DFT results

| Formula | Symmetry | Functional | Result |
|---|---|---|---|
| cubic NbMgSrBaO₆ | F4̄3m | r²SCAN | unscreened Drude plasma frequency ħω_p 1.82 eV; first (lowest) plasmon energy 1.22 eV; width of the transparency window above the plasmon 3.27 eV; αs (opaque sample) 81 %; light transmittance τv of a 10 nm layer 98 %; mean ε2 over 800–2500 nm (interband only, no Drude term) 2.2 |
| monoclinic Er₂HoNa₃Te₆ | C2/m | r2SCAN+rVV10 shifted to the HSE06 gap | long-wavelength index of refraction 2.61; electronic dielectric constant 6.79; real refractive index (589 nm) 2.91; optical birefringence (λ → ∞) 0.172; Δn at 589 nm 0.302; E_onset (direct absorption, α = 1/μm) 2.96 eV |